Simulation summary

the gas-phase dissociation CF3CH=CHCF3⁻ → CF3CHCCF3⁻ + H, parent molecule: (E)-1,1,1,4,4,4-hexafluoro-2-butene / ωB97M-V//ωB97X-D3(BJ) (remark: not checked against measurements) / energy of dissociation at 0 K: 2.60 eV
NH₂-terminated α-cristobalite SiO₂(101) (4.9 NH₂/nm²), C atom (in C9H24HfN3; bonded to 2 H, N and C; one of 3 alike) of the adsorbed product of the step N-H* + Hf(NEtMe)4 → N-Hf(NEtMe)3* + HNEtMe, coverage = 0.61/nm2 / HSE06 ΔSCF on r2SCAN+rVV10 geometries (remark: not checked against measurements; one of several forms of this termination; the surface is metastable, as it has a lower form; the product may have lower forms) / ΔBE(C 1s) vs. gas-phase TEMAHf (reference C bonded to 2 H, N and C): -1.00 eV